First-principles data

Si in place of Hf at the 180° domain wall on (110) in polar orthorhombic (Pca21) HfO2, with the tetragonal pattern reversed and the polar layers in register, charge 0, defect at (0, 0, 0) of the non-polar parent's cell, one defect per 73 Å² of wall, wall moving with oxygen crossing the cation plane | r2SCAN+rVV10 (remark: not checked against measurements; depends on the cell's width) | overall energy barrier for the domain wall to pass the defect, easier direction: 0.781 eV | overall energy barrier for the domain wall to pass the defect, harder direction: 1.024 eV | DW migration barrier, defect-free, same wall area: 0.264 eV
CH₂CH₂OH adsorbate on ruthenium (0001) with ethylbenzene preadsorbed at an areal density of 1.3 nm⁻², 1.59 nm² cell, PhEt: ethylbenzene | r2SCAN+rVV10//rev-vdW-DF2 (remark: the same calculation in rev-vdW-DF2 missed its lab check on clean surfaces; the clean surface's cell may differ in width) | adsorption energy penalty vs. the clean surface (positive = weaker binding): 0.32 eV